Relaxed structures from a DFT study of these cases:
- W on Zn's site with added H near the interface of amorphous Al2O3 on amorphous InGaZn4O7
- W on Zn's site near the interface of amorphous Al2O3 on amorphous InGaZn4O7

They can include metastable forms and reference structures, such as a clean host or a free molecule. Learned potentials proposed many of the starting structures, and made any amorphous part.

A periodic cell (Al52Ga11HIn11O155WZn43, charge +3), relaxed in HSE06:
274
Lattice="11 0 0 0 11 0 0 0 25.5228" pbc="T T T"
Al 3.598 1.338 0.002
Zn 0.548 1.364 0.042
O 8.393 7.706 0.095
O 5.564 3.969 0.155
Al 10.653 4.591 0.345
Zn 5.036 8.612 0.315
Ga 6.622 0.505 0.453
Zn 2.106 7.014 0.481
O 6.947 9.733 0.543
In 7.467 5.764 0.596
O 3.174 8.844 0.775
Zn 8.621 2.311 1.365
O 2.969 5.572 1.399
O 5.978 7.175 1.375
O 10.443 1.556 1.742
O 3.982 1.831 1.674
In 7.669 8.434 2.038
O 6.848 1.365 2.067
O 7.806 3.981 2.09
O 10.841 4.428 2.144
In 5.756 3.203 2.201
Zn 4.451 6.453 2.29
O 1.056 7.49 2.379
O 8.663 6.612 2.541
Zn 10.667 10.826 2.502
Zn 1.399 5.552 2.618
Zn 2.447 8.874 2.616
O 9.507 9.353 2.803
O 1.675 10.658 2.939
Ga 3.076 0.926 2.987
Zn 0.319 2.699 3.147
Zn 10.32 7.537 3.206
O 4.938 4.858 3.27
In 9.023 4.846 3.635
O 3.84 7.821 3.605
O 6.902 9.531 3.617
Zn 6.295 0.621 3.779
O 2.177 2.339 3.83
O 4.375 10.957 3.897
O 5.488 2.526 4.357
Zn 5.236 8.916 4.402
O 2.076 5.254 4.463
Ga 8.646 10.013 4.459
In 3.571 3.724 4.568
O 10.248 0.178 4.654
O 10.211 3.295 4.749
Zn 5.761 5.758 4.795
O 10.388 6.221 4.829
Zn 0.992 10.489 4.823
Zn 2.618 7.062 4.887
O 7.708 0.46 5.159
O 7.653 5.229 5.236
O 1.405 8.61 5.295
O 9.025 8.466 5.419
O 6.193 7.484 5.592
Zn 4.279 0.46 5.744
Zn 9.482 1.624 5.837
In 0.503 4.66 5.777
Ga 7.955 6.998 5.909
O 4.675 4.658 6.044
O 2.306 0.054 6.211
In 6.369 3.217 6.198
O 4.322 9.473 6.252
In 10.71 7.745 6.423
O 1.883 3.437 6.787
O 2.933 7.418 6.918
Zn 7.102 0.36 7.042
O 5.314 1.425 6.97
W 2.557 9.22 7.008
O 8.021 2.176 7.119
Zn 1.59 1.548 7.192
Zn 5.696 8.45 7.334
O 0.493 6.046 7.444
O 8.744 7.013 7.632
O 0.687 9.252 7.611
O 10.741 1.368 7.676
O 7.14 9.647 7.843
Zn 4.767 5.318 7.883
O 6.391 4.252 8.063
Zn 2.116 6.543 8.482
O 5.612 6.944 8.511
Ga 2.19 3.655 8.639
O 2.999 9.666 8.616
Zn 4.531 1.194 8.749
Zn 7.43 5.755 8.814
Zn 0.146 10.767 8.812
Zn 7.317 2.776 8.91
Zn 10.108 2.761 8.868
O 2.715 1.917 8.986
Zn 10.298 5.665 9.019
H 4.973 10.556 8.979
O 3.261 5.039 9.092
In 8.384 8.62 9.116
O 8.86 4.396 9.312
O 0.589 3.972 9.507
O 9.552 10.178 9.777
O 5.975 1.765 9.949
O 2.401 7.462 10.083
O 8.795 2.096 10.214
O 10.452 7.131 10.258
O 7.589 7.157 10.332
Zn 5.566 7.284 10.417
Zn 5.522 10.48 10.539
O 1.234 10.937 10.466
In 2.768 9.441 10.812
Ga 8.582 0.414 10.872
Ga 8.522 3.723 11.243
Zn 3.461 5.252 11.228
Ga 1.002 7.187 11.22
In 2.274 1.654 11.278
O 4.708 8.786 11.262
O 7.218 10.336 11.319
Ga 5.484 2.724 11.393
O 6.726 4.087 11.375
O 3.748 3.308 11.46
Zn 0.473 4.354 11.51
O 3.861 0.219 11.551
Zn 10.758 9.975 11.583
Zn 8.957 6.982 11.738
O 9.674 5.011 11.879
O 4.991 6.17 11.979
O 0.588 2.569 12.12
O 1.169 8.763 12.133
O 1.702 5.734 12.175
O 9.647 0.342 12.359
O 9.416 8.635 12.693
O 8.438 2.672 12.939
Zn 6.494 5.356 12.878
Zn 4.763 7.842 13.039
O 5.61 1.745 13.122
Zn 7.822 9.685 13.079
Ga 10.132 1.943 13.192
Al 4.199 0.534 13.263
O 2.909 1.636 13.511
O 8.027 6.295 13.638
Zn 9.71 5.366 13.87
O 3.041 7.559 13.929
Zn 10.947 8.541 13.859
Zn 4.215 3.227 13.963
Al 2.067 6.078 14.132
O 6.356 8.412 14.094
Ga 7.095 2.444 14.179
Zn 1.467 2.733 14.225
O 2.674 4.399 14.276
O 4.221 10.084 14.296
O 10.514 3.772 14.442
O 6.171 4.078 14.402
O 0.295 6.658 14.359
O 0.127 1.297 14.529
O 7.176 10.738 14.603
O 1.213 9.682 14.825
Al 2.844 9.003 14.932
Al 7.594 7.422 14.974
Al 5.774 9.814 15.273
Al 0.329 0.009 15.613
O 7.792 1.917 15.802
O 9.084 7.851 15.819
O 4.214 2.856 15.912
Al 8.101 0.2 16.015
Al 6.055 4.91 16.029
O 9.677 10.421 15.975
O 4.393 5.455 16.084
O 1.963 6.022 16.091
Al 10.724 3.755 16.165
Al 2.998 4.245 16.177
O 6.751 6.51 16.176
Al 0.317 6.684 16.183
O 1.435 3.208 16.306
O 5.292 0.132 16.573
O 3.218 8.559 16.558
O 10.191 5.429 16.687
O 6.468 8.96 16.689
O 7.462 4.236 16.964
Al 9.746 8.962 16.985
O 0.87 0.507 17.125
Al 4.743 1.726 17.11
O 0.368 8.216 17.091
O 9.797 2.892 17.31
Al 3.476 6.315 17.432
Al 7.918 2.561 17.545
Al 1.565 1.97 17.616
Al 8.651 5.361 17.636
O 7.71 0.086 17.757
Al 6.402 7.484 17.778
Al 1.997 8.672 17.816
O 3.232 1.514 18.012
O 3.072 4.588 17.973
Al 6.082 10.259 17.985
O 6.072 2.446 18.111
O 5.013 6.531 18.399
O 7.772 6.604 18.541
O 2.431 7.176 18.593
O 9.457 9.447 18.668
O 2.248 10.016 18.882
O 1.033 2.923 18.992
O 5.914 8.82 19.042
O 8.705 1.936 19.147
Al 8.921 0.166 19.25
Al 10.146 3.069 19.17
O 9.167 4.598 19.184
O 5.11 0.175 19.317
Al 3.339 0.33 19.298
Al 2.474 4.143 19.553
Al 5.703 3.099 19.699
Al 5.156 5.922 20.046
O 3.924 3.078 20.145
O 6.423 4.69 20.051
O 1.104 5.307 20.061
O 0.711 8.412 20.147
Al 9.988 8.522 20.058
Al 8.123 5.655 20.177
O 10.658 0.273 20.253
Al 1.998 6.967 20.31
Al 1.17 10.151 20.41
O 9.279 7.034 20.472
Al 5.002 8.638 20.548
O 3.541 5.561 20.621
O 7.748 10.77 20.559
O 2.425 0.437 20.806
Al 6.11 0.338 20.856
O 10.479 3.041 21.006
O 3.286 8.321 20.972
O 5.924 2.066 21.13
O 5.827 7.15 21.145
Al 0.511 4.401 21.422
O 5.263 9.988 21.632
Al 10.735 1.425 21.68
O 9.546 9.202 21.664
Al 4.296 2.597 21.848
O 2.121 3.789 22.023
O 8.341 5.578 22.038
O 1.8 6.653 22.13
Al 9.001 7.315 22.192
Al 8.375 10.462 22.226
O 0.933 10.1 22.345
O 9.23 1.089 22.532
Al 3.25 5.328 22.475
Al 2.332 0.323 22.582
Al 2.952 8.05 22.741
O 3.952 1.137 22.781
O 4.678 4.058 22.819
O 7.579 7.995 22.925
O 6.815 0.312 22.982
O 1.051 1.616 22.972
O 10.751 4.875 22.968
Al 5.944 7.211 23.016
O 4.189 6.807 23.131
Al 8.94 4.594 23.329
O 10.399 7.518 23.334
Al 10.588 9.367 23.303
O 7.551 3.38 23.374
Al 5.03 10.564 23.354
Al 7.885 1.656 23.515
O 3.225 9.833 23.474
Al 1.637 3.288 23.75
Al 0.833 6.349 23.658
Al 6.039 4.225 23.942
O 8.925 9.926 23.905
O 2.248 5.094 24.072
O 6.523 5.886 24.136
O 5.707 8.859 24.055
O 1.927 7.842 24.244
Al 7.595 8.904 24.494
O 2.998 2.748 24.767
O 0.264 9.547 25.048
Al 2.093 9.559 24.98
O 5.024 0.407 25.055
O 0.373 3.209 25.07
O 9.046 4.745 25.124
O 7.992 1.485 25.244
O 2.157 0.31 25.486
Zn 3.568 4.428 25.494
O 0.301 6.183 25.466
Zn 10.289 7.876 25.488

A periodic cell (Al52Ga11HIn11O155WZn43, charge +2, net moment 1 μB), relaxed in HSE06:
274
Lattice="11 0 0 0 11 0 0 0 25.5228" pbc="T T T"
Zn 0.542 1.363 0.066
O 5.543 3.946 0.143
O 8.394 7.705 0.09
Al 10.652 4.582 0.337
Zn 5.03 8.604 0.32
Ga 6.611 0.501 0.459
Zn 2.09 7.018 0.496
O 6.946 9.73 0.539
In 7.474 5.757 0.611
O 3.17 8.851 0.771
Zn 8.609 2.302 1.373
O 2.967 5.571 1.39
O 5.971 7.173 1.37
O 10.429 1.54 1.732
O 3.974 1.816 1.662
In 7.663 8.429 2.043
O 6.84 1.362 2.068
O 7.783 3.979 2.068
O 10.845 4.421 2.127
In 5.736 3.2 2.211
Zn 4.45 6.442 2.297
O 1.053 7.481 2.346
O 8.648 6.591 2.521
Zn 10.661 10.82 2.525
Zn 1.404 5.536 2.628
Zn 2.445 8.863 2.627
O 9.507 9.328 2.808
O 1.678 10.648 2.927
Ga 3.076 0.922 2.992
Zn 0.313 2.694 3.144
Zn 10.319 7.51 3.188
O 4.92 4.849 3.282
In 9.002 4.826 3.632
O 3.845 7.818 3.606
O 6.907 9.536 3.619
Zn 6.304 0.628 3.792
O 2.167 2.326 3.829
O 4.382 10.953 3.896
O 5.49 2.519 4.367
Zn 5.236 8.924 4.407
O 2.065 5.256 4.473
Ga 8.648 10.004 4.469
O 10.255 0.162 4.644
In 3.552 3.711 4.615
O 10.19 3.284 4.73
Zn 5.753 5.765 4.796
O 10.366 6.235 4.817
Zn 1.012 10.502 4.823
Zn 2.646 7.046 4.909
O 7.721 0.462 5.168
O 7.642 5.212 5.244
O 1.441 8.619 5.287
O 9.013 8.483 5.47
O 6.205 7.488 5.593
Zn 4.29 0.487 5.739
Zn 9.481 1.63 5.818
In 0.481 4.651 5.783
Ga 7.967 6.981 5.916
O 4.684 4.671 6.057
O 2.326 0.065 6.21
In 6.394 3.235 6.197
O 4.34 9.491 6.257
In 10.738 7.76 6.393
O 1.93 3.442 6.777
O 2.961 7.428 6.928
Zn 7.111 0.363 7.05
O 5.33 1.434 6.981
W 2.576 9.23 7.009
O 8.038 2.179 7.138
Zn 1.588 1.565 7.163
Zn 5.71 8.448 7.33
O 0.504 6.068 7.439
O 0.706 9.27 7.602
O 10.75 1.369 7.669
O 8.732 6.982 7.653
Zn 4.764 5.318 7.892
O 7.137 9.654 7.867
O 6.383 4.245 8.086
Zn 2.124 6.548 8.481
O 5.606 6.947 8.52
Ga 2.188 3.661 8.635
O 3.012 9.677 8.621
Zn 4.53 1.206 8.746
Zn 10.083 2.782 8.82
Zn 7.417 5.757 8.82
Zn 0.152 10.778 8.802
Zn 7.308 2.764 8.916
O 2.723 1.934 9.028
Zn 10.283 5.685 8.983
H 4.97 10.569 8.991
O 3.263 5.04 9.117
In 8.403 8.607 9.098
O 8.857 4.408 9.329
O 0.582 3.978 9.496
O 9.558 10.175 9.778
O 5.971 1.764 9.966
O 2.41 7.466 10.087
O 8.803 2.1 10.214
O 10.452 7.134 10.257
O 7.586 7.171 10.345
Zn 5.569 7.3 10.419
Zn 5.526 10.494 10.54
O 1.234 10.936 10.469
In 2.772 9.449 10.806
Ga 8.585 0.415 10.862
Ga 8.53 3.733 11.232
Zn 3.466 5.261 11.221
Ga 1.005 7.185 11.213
In 2.277 1.661 11.268
O 4.71 8.798 11.272
O 7.213 10.363 11.34
Ga 5.494 2.726 11.407
O 6.734 4.088 11.389
O 3.766 3.323 11.531
Zn 0.47 4.359 11.482
O 3.857 0.227 11.559
Zn 10.757 9.966 11.561
Zn 8.962 6.986 11.731
O 9.678 5.019 11.887
O 4.994 6.179 11.984
O 0.597 2.58 12.13
O 1.168 8.76 12.132
O 1.7 5.737 12.18
O 9.654 0.336 12.352
O 9.416 8.634 12.702
O 8.448 2.678 12.945
Zn 6.498 5.365 12.876
Zn 4.761 7.848 13.038
O 5.614 1.74 13.137
Zn 7.826 9.69 13.078
Ga 10.134 1.933 13.175
Al 4.195 0.539 13.269
O 2.897 1.629 13.53
O 8.028 6.298 13.649
Zn 10.963 8.55 13.844
Zn 4.201 3.233 13.934
Zn 9.713 5.374 13.866
O 3.039 7.564 13.935
Al 2.062 6.083 14.125
O 6.353 8.413 14.099
Ga 7.099 2.451 14.179
Zn 1.454 2.749 14.209
O 2.67 4.407 14.284
O 4.222 10.087 14.299
O 6.175 4.083 14.401
O 0.298 6.671 14.367
O 0.106 1.314 14.54
O 10.532 3.798 14.451
O 7.182 10.731 14.612
O 1.216 9.697 14.822
Al 2.845 9.012 14.931
Al 7.591 7.424 14.978
Al 5.774 9.813 15.273
Al 0.329 0.018 15.611
O 7.79 1.918 15.806
O 9.072 7.851 15.839
O 4.22 2.86 15.902
Al 8.104 0.202 16.018
Al 6.054 4.91 16.023
O 9.68 10.425 15.98
O 4.394 5.455 16.089
O 1.967 6.027 16.098
Al 10.733 3.766 16.169
Al 3.002 4.242 16.173
O 6.747 6.511 16.18
Al 0.323 6.689 16.186
O 1.44 3.209 16.31
O 5.293 0.134 16.574
O 3.218 8.575 16.558
O 10.198 5.438 16.701
O 6.452 8.957 16.694
O 7.464 4.242 16.962
Al 9.748 8.966 16.987
O 0.872 0.51 17.124
Al 4.744 1.73 17.101
O 0.37 8.224 17.09
O 9.8 2.9 17.308
Al 3.472 6.307 17.435
Al 7.921 2.569 17.541
Al 1.569 1.972 17.614
Al 8.65 5.369 17.635
O 7.71 0.074 17.757
Al 6.396 7.483 17.779
Al 1.999 8.676 17.814
O 3.236 1.513 18.009
O 3.072 4.581 17.976
Al 6.078 10.258 17.986
O 6.073 2.446 18.106
O 5.007 6.532 18.402
O 7.766 6.604 18.545
O 2.429 7.177 18.591
O 9.459 9.446 18.67
O 2.248 10.017 18.882
O 1.034 2.92 18.993
O 5.914 8.818 19.046
O 8.706 1.933 19.137
Al 8.919 0.163 19.247
Al 10.145 3.07 19.165
O 9.161 4.597 19.183
O 5.111 0.174 19.322
Al 3.341 0.331 19.299
Al 2.475 4.14 19.558
Al 5.702 3.093 19.695
O 6.42 4.685 20.046
Al 5.154 5.916 20.046
O 3.925 3.069 20.143
O 1.099 5.309 20.053
O 0.711 8.412 20.145
Al 9.988 8.519 20.059
O 10.657 0.273 20.249
Al 8.119 5.653 20.176
Al 1.996 6.966 20.308
Al 1.169 10.151 20.41
O 9.281 7.03 20.47
Al 5.002 8.629 20.549
O 3.538 5.554 20.615
O 7.748 10.768 20.556
O 2.425 0.432 20.805
Al 6.111 0.333 20.867
O 10.472 3.042 20.998
O 3.287 8.312 20.968
O 5.928 2.064 21.126
O 5.828 7.142 21.144
Al 0.504 4.403 21.415
O 5.263 9.978 21.632
Al 10.731 1.427 21.675
O 9.544 9.2 21.66
Al 4.301 2.591 21.846
O 2.115 3.788 22.006
O 8.333 5.576 22.033
O 1.798 6.649 22.124
Al 8.999 7.311 22.192
Al 8.376 10.461 22.224
O 0.929 10.097 22.342
O 9.226 1.091 22.528
Al 3.247 5.321 22.472
Al 2.329 0.319 22.584
Al 2.952 8.043 22.741
O 3.954 1.129 22.771
O 4.678 4.055 22.809
O 1.052 1.617 22.949
O 7.578 7.991 22.923
O 6.812 0.31 22.965
O 10.742 4.877 22.955
Al 5.945 7.203 23.021
O 4.189 6.799 23.124
Al 8.931 4.593 23.327
O 10.399 7.514 23.325
Al 10.587 9.36 23.305
O 7.544 3.376 23.367
Al 5.027 10.551 23.354
Al 7.879 1.654 23.514
O 3.224 9.823 23.464
Al 1.634 3.279 23.739
Al 0.832 6.344 23.656
Al 6.031 4.219 23.947
O 8.922 9.925 23.899
O 2.243 5.083 24.059
O 6.523 5.878 24.137
O 5.704 8.851 24.054
O 1.931 7.832 24.242
Al 7.595 8.9 24.496
O 2.997 2.741 24.749
O 5.019 0.398 25.046
O 0.262 9.533 25.041
Al 2.09 9.551 24.977
O 0.369 3.2 25.052
O 9.045 4.741 25.114
O 7.978 1.479 25.24
O 2.148 0.31 25.444
Al 3.594 1.332 25.516
Zn 3.558 4.418 25.497
O 0.297 6.174 25.45
Zn 10.29 7.867 25.5
